* GeO2 in C2/m, -0.5% uniaxial strain along [001]: rigid-ion Morse (force field) E(ε) − E(0) 0.030 meV atom⁻¹, uniaxial normal stress (compression negative) -0.088 GPa
* orthorhombic lanthanum yttrium oxide in Imma, (100) biaxial strain, ε = +1%: PBEsol calculated band-gap energy 3.64 eV
* orthorhombic Zn₃MgSeTe₃ in Amm2: HSE06 mean atomic volume 28.6 Å^3/atom
* orthorhombic AgGe₂P₃ in Imm2: PET-OMAD-S (machine-learned potential) Voigt–Reuss–Hill shear modulus 33.52 GPa, Hill Young's modulus EH 88.11 GPa, ν_VRH 0.314, aggregate compressional wave velocity VP 5.159 km/s, vt (polycrystal) 2.685 km/s, ΘD (elastic) 326.3 K
* tetragonal Sr₄PBiS in I4mm, external pressure of 2 GPa: HSE06 calculated lowest direct band-gap energy E_dir 1.198 eV, hole effective mass (harmonic mean over directions) 0.508 m₀
* triclinic GaAlP₂Te₄Se₄ in P1: HSE06 (remark: doubtful) hole effective mass (harmonic mean over directions) 0.506 m₀
* cubic In₂Co in Fm3̄m, using the PdIn₂ cell parameters: LDA net spin moment 0.00 μB/atom
* rhombohedral CuAg₆ in R3̄: LDA average DOS within approximately ±0.2 eV of the Fermi level 0.270 states/eV per atom
* rhombohedral TlLaS₂ in R3̄m, using the LaTlSe₂ cell parameters: r²SCAN C13 12.61 GPa, C33 42.55 GPa, C44 12.67 GPa, ν_VRH 0.238, aggregate compressional wave velocity VP 3.113 km/s, vt (polycrystal) 1.824 km/s
* MnInAsSe in R3m: PBEsol+SOC (remark: not the ground state) net spin moment 1.25 μB/atom
* hexagonal Al₃Ir in P6₃/mmc: rSCAN average DOS within approximately ±0.2 eV of the Fermi level 0.209 states/eV per atom
* tetragonal barium titanium sulfide in P4mm: r²SCAN E_form -1.91 eV/atom